According to PBEsol ΔSCF on r²SCAN+rVV10 geometries, a surface O atom (bonded to 3 Al; 3.7 Å below the adsorbate-free surface's top heavy atom) beside intact adsorbed GaEt3 on amorphous Al2O3 with 7.2 F per nm² (coverage 0.90 per nm²) (remark: its lab check passed, but had no case like this; one small patch, and a learned potential made the glass; the surface is metastable, as it has a lower form; a bond of the surface opens) has a core-level O 1s binding energy (from the vacuum level of the adsorbate-free surface, calibrated to one measured line) of 537.52 eV and a core-level O 1s binding-energy shift (relative to the substrate's own line) of -0.22 eV.

At the r²SCAN ΔSCF on r²SCAN+rVV10 geometries level, an O atom (bonded to C and Si, and to Zr of the surface; one of 3 alike) of intact adsorbed Si(OEt)4 on clean (-111)-oriented monoclinic ZrO2 surface (surface concentration Γ = 0.75 nm⁻²) (remark: its lab check passed, but had no case like this) shows a core-level O 1s binding energy (from the vacuum level of the adsorbate-free surface, calibrated to one measured line) of 537.57 eV, a core-level O 1s binding-energy shift (relative to the substrate's own line) of 2.42 eV, an initial-state part of the O 1s shift (relative to the substrate's own line) of 1.32 eV and a final-state (screening) part of the O 1s shift (relative to the substrate's own line) of 1.10 eV.

At the r²SCAN ΔSCF on r²SCAN+rVV10 geometries level, a surface O atom (bonded to Si, and to Sb of the adsorbate; 0.3 Å below the adsorbate-free surface's top heavy atom; one of 2 alike) beside the adsorbed product of the step O-H* + O-Sb(OEt)2* → (O)2Sb(OEt)* + EtOH (earlier: Sb(OEt)3 binds at O-H and loses OEt as EtOH) on a-SiO2 functionalized with OH at 4.1 groups/nm² (surface concentration Γ = 0.69 nm⁻²) (remark: its lab check passed, but had no case like this; one small patch, and a learned potential made the glass; the surface is metastable, as it has a lower form; the product may have lower forms; less sure, as electrons probably drifted into a level that the hole pulls down) shows a core-level O 1s binding energy (from the vacuum level of the adsorbate-free surface, calibrated to one measured line) of 537.14 eV, a core-level O 1s binding-energy shift (relative to the substrate's own line) of -1.07 eV and a final-state (screening) part of the O 1s shift (relative to the substrate's own line) of -0.50 eV.

At the HSE06 ΔSCF on r²SCAN+rVV10 geometries level, an O atom (in C5HF6O2; bonded to C, and to Hf of the surface; one of 2 alike) of reacted hexafluoroacetylacetone (enol) (split into C5HF6O2 (on Hf) and H (on O)) on fluorinated monoclinic HfO2(001), with 7.6 bridging F per nm² (coverage 0.95 per nm²) (remark: its lab check passed, but had no case like this; one of several forms of this termination; the surface is metastable, as it has a lower form; other products may be lower) shows a core-level O 1s binding energy (from the vacuum level of the adsorbate-free surface, calibrated to one measured line) of 537.84 eV and a core-level O 1s binding-energy shift (relative to the substrate's own line) of 1.36 eV.

According to HSE06 ΔSCF on r²SCAN+rVV10 geometries, an O atom (in O2Ru; bonded to Ru) of reacted RuO4 (split into O2Ru (on Si) and 2 × O (on Si)) on F-terminated Si(100)-(2×1) (one F per dimer atom) (surface concentration Γ = 0.85 nm⁻²) (remark: its lab check passed, but had no case like this; other products may be lower; less sure, as electrons probably drifted into a level that the hole pulls down) has a core-level O 1s binding energy (from the vacuum level of the adsorbate-free surface, calibrated to one measured line) of 536.65 eV.

At the PBEsol ΔSCF on r²SCAN+rVV10 geometries level, a surface O atom (bonded to 3 In, and to B of the adsorbate; 0.2 Å above the adsorbate-free surface's top heavy atom) beside reacted BCl3 (split into BCl2 (on O) and Cl (on In)) on adsorbate-free In2O3(111) in the bixbyite structure (surface concentration Γ = 0.56 nm⁻²) (remark: its lab check passed, but had no case like this; other products may be lower) shows a core-level O 1s binding energy (from the vacuum level of the adsorbate-free surface, calibrated to one measured line) of 536.81 eV and a core-level O 1s binding-energy shift (relative to the substrate's own line) of 1.70 eV.

According to HSE06 ΔSCF on r²SCAN+rVV10 geometries, an O atom (bonded to C, and to Zn of the surface) of intact adsorbed HCOOH on fluorinated wurtzite ZnO(10-10), with 11.9 F per nm² (coverage 0.75 per nm²) (remark: its lab check passed, but had no case like this; the surface is metastable, as it has a lower form; at best metastable, as a reacted form is lower) has a core-level O 1s binding energy (from the vacuum level of the adsorbate-free surface, calibrated to one measured line) of 539.26 eV and a core-level O 1s binding-energy shift (relative to the substrate's own line) of 2.02 eV.